Within r2SCAN, a ThRhCd2(113) slab [Cmcm] is found to have a work function φ of 3.78 eV. ZnBeSe2 [I-42d] was studied in HSE06, where its ΔEf equals -0.89 eV/atom.